Within scalar-relativistic PBE0, the La–Re pair (neutral atoms, isolated) (lowest electronic state found, head-on collision, vs. center-of-mass energy) (remark: not checked against measurements; lacks spin-orbit coupling, which matters here) is found to have a distance of closest approach (at 1 eV) of 1.829 Å, a distance of closest approach (at 3 eV) of 1.768 Å, a distance of closest approach (at 10 eV) of 1.639 Å, a distance of closest approach (at 30 eV) of 1.467 Å, a distance of closest approach (at 100 eV) of 1.235 Å and a distance of closest approach (at 300 eV) of 1.008 Å.
the Ta–Pb pair (neutral atoms, isolated) (lowest electronic state found, head-on collision, vs. center-of-mass energy) was studied in scalar-relativistic r2SCAN (remark: not checked against measurements; lacks spin-orbit coupling, which matters here), where its distance of closest approach (at 1 eV) equals 2.106 Å, its distance of closest approach (at 3 eV) equals 2.007 Å, its distance of closest approach (at 10 eV) equals 1.817 Å, its distance of closest approach (at 30 eV) equals 1.577 Å and its distance of closest approach (at 100 eV) equals 1.287 Å.